First-principles data

We ran r²SCAN on Zr2CdC [P63/mmc, #194] (lattice fixed to that of Zr2InC) and found that its ρab (phonon-limited, 300 K) is 20.96 μΩ-cm, its 300 K lattice-scattering resistivity along c is 118.9 μΩ-cm, its electron-phonon coupling strength λ is 0.357 and its mean free path of electrons at 300 K is 5.984 nm. When HfIn2 [P4/mmm] is calculated with r²SCAN (remark: doubtful: two programs disagree under PBEsol), the ρab (phonon-limited, 300 K) is 14.60 μΩ-cm. When BaMgPt2In [I-4m2, #119] (lattice fixed to that of BaMgPt2Al) is calculated with r²SCAN, the ρab (phonon-limited, 300 K) is 15.16 μΩ-cm, the 300 K lattice-scattering resistivity along c is 16.58 μΩ-cm, the electron-phonon coupling strength λ is 0.327 and the mean free path of electrons at 300 K is 9.929 nm. We ran r²SCAN on Ti4InGeC2 [P-6m2, #187] and found that its ρab (phonon-limited, 300 K) is 16.53 μΩ-cm, its 300 K lattice-scattering resistivity along c is 38.43 μΩ-cm, its electron-phonon coupling strength λ is 0.271 and its mean free path of electrons at 300 K is 9.477 nm. When TiWGe [I4mm] is calculated with r²SCAN, the ρab (phonon-limited, 300 K) is 59.02 μΩ-cm, the 300 K lattice-scattering resistivity along c is 36.50 μΩ-cm, the electron-phonon coupling strength λ is 0.475 and the mean free path of electrons at 300 K is 4.574 nm. We ran r²SCAN on Ti2TaIr [P42/mmc] and found that its ρab (phonon-limited, 300 K) is 75.54 μΩ-cm, its 300 K lattice-scattering resistivity along c is 81.32 μΩ-cm, its electron-phonon coupling strength λ is 0.952 and its mean free path of electrons at 300 K is 1.882 nm. When YRh2NiB [P4/mmm] is calculated with GGA-PBEsol (remark: doubtful), the ρab (phonon-limited, 300 K) is 9.800 μΩ-cm, the 300 K lattice-scattering resistivity along c is 18.66 μΩ-cm, the electron-phonon coupling strength λ is 0.058 and the mean free path of electrons at 300 K is 102.9 nm. We ran r²SCAN on InNiSn [P4/nmm, #129] and found that its ρab (phonon-limited, 300 K) is 14.72 μΩ-cm, its 300 K lattice-scattering resistivity along c is 19.62 μΩ-cm, its electron-phonon coupling strength λ is 0.357 and its mean free path of electrons at 300 K is 9.774 nm. When TiZrCN [R3m, #160] (lattice fixed to that of HfZrCN) is calculated with GGA-PBEsol, the ρab (phonon-limited, 300 K) is 26.02 μΩ-cm, the 300 K lattice-scattering resistivity along c is 23.98 μΩ-cm, the electron-phonon coupling strength λ is 0.659 and the mean free path of electrons at 300 K is 4.211 nm. We ran GGA-PBEsol on Ag3Sn [P63/mmc, #194] and found that its ρab (phonon-limited, 300 K) is 9.811 μΩ-cm, its 300 K lattice-scattering resistivity along c is 8.307 μΩ-cm, its electron-phonon coupling strength λ is 0.311 and its mean free path of electrons at 300 K is 14.14 nm. As measured, Ag3Sn (Cu3Ti type (oP8), Pmmn) has a resistivity of 12.5 μΩ cm. We ran r²SCAN on Hf2NbRu2Cu [P4mm, #99] and found that its ρab (phonon-limited, 300 K) is 26.56 μΩ-cm, its 300 K lattice-scattering resistivity along c is 52.10 μΩ-cm, its electron-phonon coupling strength λ is 0.278 and its mean free path of electrons at 300 K is 14.93 nm. When Ti2CN [P-3m1] is calculated with r²SCAN, the ρab (phonon-limited, 300 K) is 22.31 μΩ-cm, the 300 K lattice-scattering resistivity along c is 41.16 μΩ-cm, the electron-phonon coupling strength λ is 0.520 and the mean free path of electrons at 300 K is 7.268 nm. We ran r²SCAN on HfTiCN [R3m] and found that its ρab (phonon-limited, 300 K) is 14.87 μΩ-cm, its 300 K lattice-scattering resistivity along c is 14.22 μΩ-cm, its electron-phonon coupling strength λ is 0.489 and its mean free path of electrons at 300 K is 6.928 nm. When Y4Zr [I4/m, #87] is calculated with GGA-PBEsol, the ρab (phonon-limited, 300 K) is 52.23 μΩ-cm, the 300 K lattice-scattering resistivity along c is 59.08 μΩ-cm, the electron-phonon coupling strength λ is 0.565 and the mean free path of electrons at 300 K is 2.816 nm. When Hf3N2 [R-3m, #166] (lattice fixed to that of Ti3N2) is calculated with r²SCAN, the ρab (phonon-limited, 300 K) is 47.71 μΩ-cm, the 300 K lattice-scattering resistivity along c is 23.95 μΩ-cm, the electron-phonon coupling strength λ is 0.595 and the mean free path of electrons at 300 K is 6.640 nm. We ran GGA-PBEsol on Ag2LaPtGa [I4mm, #107] (lattice fixed to that of Mg2LaPtGa) and found that its ρab (phonon-limited, 300 K) is 24.91 μΩ-cm, its 300 K lattice-scattering resistivity along c is 25.18 μΩ-cm, its electron-phonon coupling strength λ is 0.307 and its mean free path of electrons at 300 K is 8.463 nm. We ran GGA-PBEsol on W2Ti2GeSi7 [P4mm] and found that its ρab (phonon-limited, 300 K) is 15.83 μΩ-cm, its 300 K lattice-scattering resistivity along c is 25.57 μΩ-cm, its electron-phonon coupling strength λ is 0.326 and its mean free path of electrons at 300 K is 9.688 nm. When Mg2LaSi2 [P4/mmm, #123] is calculated with GGA-PBEsol, the ρab (phonon-limited, 300 K) is 15.39 μΩ-cm, the 300 K lattice-scattering resistivity along c is 31.66 μΩ-cm, the electron-phonon coupling strength λ is 0.241 and the mean free path of electrons at 300 K is 12.62 nm. When Au2AgIn [I-4m2, #119] is calculated with r²SCAN, the ρab (phonon-limited, 300 K) is 8.728 μΩ-cm, the 300 K lattice-scattering resistivity along c is 11.11 μΩ-cm, the electron-phonon coupling strength λ is 0.468 and the mean free path of electrons at 300 K is 11.54 nm. When Ca2MgGa3 [R-3m, #166] is calculated with r²SCAN, the ρab (phonon-limited, 300 K) is 14.05 μΩ-cm, the 300 K lattice-scattering resistivity along c is 23.77 μΩ-cm, the electron-phonon coupling strength λ is 0.523 and the mean free path of electrons at 300 K is 7.367 nm. We ran r²SCAN on BaCuGaSn2 [I4mm, #107] and found that its ρab (phonon-limited, 300 K) is 13.73 μΩ-cm, its 300 K lattice-scattering resistivity along c is 35.40 μΩ-cm, its electron-phonon coupling strength λ is 0.393 and its mean free path of electrons at 300 K is 10.11 nm. When ZrRhPt [P63/mmc, #194] (lattice fixed to that of TiRhPt) is calculated with GGA-PBEsol, the ρab (phonon-limited, 300 K) is 29.09 μΩ-cm, the 300 K lattice-scattering resistivity along c is 22.47 μΩ-cm, the electron-phonon coupling strength λ is 0.385 and the mean free path of electrons at 300 K is 6.917 nm. When Ti2AlN [R3m, #160] is calculated with r²SCAN, the ρab (phonon-limited, 300 K) is 14.73 μΩ-cm, the 300 K lattice-scattering resistivity along c is 34.78 μΩ-cm, the electron-phonon coupling strength λ is 0.270 and the mean free path of electrons at 300 K is 8.061 nm. In the lab, Ti2AlN (211 MAX phase, P63/mmc) shows a resistivity of 34.3 μΩ cm (300 K, sample b, residual resistivity ratio 2.8). In the lab, Ti2AlN (P63/mmc) shows a resistivity of 25 μΩ cm (300 K, residual resistivity ratio 8.6). When HfTa2Mo [P4/mmm, #123] (lattice fixed to that of TiTa2Mo) is calculated with GGA-PBEsol, the ρab (phonon-limited, 300 K) is 16.99 μΩ-cm, the 300 K lattice-scattering resistivity along c is 23.14 μΩ-cm, the electron-phonon coupling strength λ is 0.843 and the mean free path of electrons at 300 K is 3.386 nm.